Computed values

r2SCAN+U run on triclinic CrAg2F6 in P-1 finished: stiffness matrix element C24 = 5.7 GPa, stiffness matrix element C25 = 0.0 GPa, stiffness matrix element C26 = -8.1 GPa, stiffness matrix element C34 = 8.6 GPa, stiffness matrix element C35 = 13.1 GPa, stiffness matrix element C36 = 6.4 GPa
r²SCAN run on monoclinic Au2RhMg8 in C2/m finished: stiffness matrix element C46 = 1.9 GPa